Task: estimate the r²SCAN result for a Zn atom (bonded to 4 O; to 5 O without the defect; 2.49 Å from the defect) at an O vacancy (charge 0; the missing O was bonded to 1 In, 1 Ga and 2 Zn; nearest metals Ga at 1.5 Å, Zn at 1.5 Å, In at 2.2 Å, Zn at 2.5 Å and Zn at 3.6 Å) in amorphous InGaZnO4 generated with a cooling rate of 3 K/ps (remark: such values missed their lab check; a learned potential made the glass).
Answer: ⁶⁷Zn C_Q 18.9 MHz and EFG asymmetry parameter η 0.72